Computed values

When BiCdNa [No. 186] is calculated with r2SCAN+rVV10, the shear elastic modulus is 19 GPa and the E-modulus is 48 GPa.